DFT results

La₈Al₂Sb₂SeS₃ (space group #12) / LDA / electronic density of states near the Fermi level (within about 0.4 eV): 0.526 states/eV per atom
Ag₃NbSeTe₃ (space group #46), Cm ordered phase, 42% dissimilar pairs / MACE-MPA-0 (machine-learned potential) / Voigt–Reuss–Hill shear modulus: 10.51 GPa / E_VRH: 26.92 GPa / maximum zone-centre phonon frequency ω_max of the modelled cell: 257.7 cm⁻¹ / configurational energy (R3m ordering taken as zero): 2.655 meV/atom / Poisson's ratio (Voigt–Reuss–Hill average): 0.281 / longitudinal wave speed c_L in a polycrystal: 2.502 km/s
HfMo₅ (space group #65) / PBEsol / θ_D^el: 402.2 K
FeGa2Al6 (space group P-62m), spins up-up-down / BEEF-vdW / atomic volume: 16 Å3/atom
Ge₂Sb₂Se₅ (space group #8), uniaxially strained by +1.5% along [100] / SOGGA / atomic volume: 25 Å3/atom
Zr2Pt2Te3Se5 (space group Pm) / rev-vdW-DF2 / atomic volume: 25 Å3/atom
PbTeWO₆ (space group #143) / PBEsol / atomic volume: 15 Å3/atom
C₁₀H₁₀Br₆IN₂P (space group #12), at 1 GPa / r2SCAN+D4 / atomic volume: 15 Å3/atom